Simulation summary

[HSE06 (relaxed in HSE06) + transition-state theory with r2SCAN prefactors] amorphous gallium zinc oxide (Ga:Zn = 1:5 in atomic ratio) with interstitial hydrogen, sample #5, 150 atoms (remark: a learned potential made the glass; the activation energy is too high, to judge by measurements): log10 of the diffusion pre-exponential factor D_0 in cm²/s, charge state +1, 100 to 400 °C = -0.2
[HSE06 (relaxed in HSE06) + transition-state theory with r2SCAN prefactors] interstitial H in amorphous In-Ga-Zn-O with an In:Ga:Zn atomic ratio of 1:2:1, sample #1, 171 atoms (remark: a learned potential made the glass; the activation energy is too high, to judge by measurements): log10 of the diffusion pre-exponential factor D_0 in cm²/s, charge state +1, 100 to 400 °C = -0.8